RPBE gives Ta segregant at the Al-terminated Ir(111)/α-Al2O3(0001) coincidence interface (one impurity atom per 0.77 nm², near-coincidence match of 3:1 surface cells, in-plane rotation 30°, misfit accommodated by straining Al2O3 -1.1% and -1.1%) (remark: not checked against measurements; an idealized interface, with no sites tried inside the Al2O3; the cell's two interfaces act on each other across the thin layer) an E_seg at the most favorable segregation site, relative to a substitutional site in bulk Ir (negative if bound) of -0.46 eV. DFT-r2SCAN gives Co impurity at the Σ7 (321)[-111] symmetric tilt grain boundary of face-centered cubic Ir (Ir substitutional site, 2.5 Å off the boundary plane, 1 solute/0.83 nm²) (remark: this method missed its lab check) an impurity segregation energy with respect to the substitutional position in bulk Ir (negative = attractive) of 0.03 eV.